Calculated properties

## Lu2F3Cl3 (P-6m2, #187)
HSE06 results
calculated energy band gap: 5.93 eV

## AgCuO4 (Imma, #74), -1% uniaxial strain along [010]
PBE results
distance from oxygen to the furthest atom in its first coordination sphere: 2.075 Å
mean transverse normal strain: 0.214 %

## ordered CdS0.875Se0.125 (P3m1, #156)
PBE0@PBE results
calculated energy band gap: 2.47 eV

## Pu2C3-type Y2C3, +1.5% biaxial strain in the (001) plane
r2SCAN results
cell volume per atom: 14.3 Å3/atom